Simulation summary

Crystal & Space group & System & Method & Remark & Result & expt. \\
\hline
BaMg2Ga6 & Immm & (100) surface, 8.6 Å film & r2SCAN & doubtful & density of states within about 0.2 eV of the Fermi level 0.321 states/eV per atom & - \\
PtAu3 & Pmmm & (110) surface, 11.6 Å film & r2SCAN & - & surface energy 1.07 J/m² & - \\
HfPo & Fm$\bar{3}$m, No. 225 & - & PBEsol & - & density of states within about 0.2 eV of the Fermi level 1.054 states/eV per atom; mean Fermi velocity 5.250 10⁵ m/s & - \\
Pd2AgGa & P4/mmm & (110) surface, 8.2 Å film & mBEEF & - & work function 4.65 eV & - \\
S$_5$Se$_5$Ta$_2$W$_3$ & Cm, No. 8 & W$_{i}^{0}$, supercell of 30 atoms & r2SCAN+D3(BJ) & - & density of states within about 0.4 eV of the Fermi level 0.246 states/eV per atom & - \\
La$_3$Ni$_{14}$Y & R3m, No. 160 & - & PBEsol & - & formation energy -0.32 eV per atom & - \\
A15 trivanadium silicide & Pm$\bar{3}$n, No. 223 & - & LDA & - & formation energy -0.51 eV per atom & formation enthalpy -36 kcal/mol, or -0.39 eV/atom (298 K) \\
HfTe & P-6m2 & neutral Hf-on-Te antisite, 36-atom cell, Te-rich & r2SCAN & - & formation energy 6.32 eV & - \\
S$_2$Se$_2$TaW & Cm, No. 8 & - & rVV10 & - & formation energy -0.80 eV per atom & - \\
C$_5$HfNb$_2$Ta$_2$ & C2/m, No. 12 & - & HSE06 & - & density of states within about 0.4 eV of the Fermi level 0.258 states/eV per atom & - \\
AlPd$_5$Sc$_2$ & Pbam, No. 55 & N$_{i}^{0}$, supercell of 32 atoms & r2SCAN & - & density of states within about 0.4 eV of the Fermi level 0.384 states/eV per atom & - \\
Ir5Co & P2/m & - & vdW-DF-C09 & - & density of states within about 0.4 eV of the Fermi level 1.180 states/eV per atom & - \\